DFT results

crystal; case; theory; remark; core-level Ir 4f7/2 binding energy (from the Fermi level, calibrated to one measured line) [eV]; core-level Ir 4f7/2 binding-energy shift (relative to the substrate's own line) [eV]
bare Ir(111); "surface Ir atom (bonded to H and 9 Ir, and to Si of the adsorbate; 0.1 Å above the adsorbate-free surface's top heavy atom; one of 3 alike) beside reacted SiH3(NiPr2) (split into C6H14NSi (on Ir) and 3 × H (on Ir)), coverage 0.98 per nm²"; PBEsol ΔSCF on r2SCAN+rVV10 geometries; "its lab check passed, but had no case like this; other products may be lower"; 60.50; -0.31